formula & space group & functional & result \\
\hline
Ag4 Hg3 O14 Y6 & P6$_3$/m, #176 & hybrid DFT (HSE06) & computed band gap 3.85 eV \\
Ag3 Te2 & P4/nmm, #129 & DFT (r2SCAN) & mean atomic volume 26.2 A^3/atom \\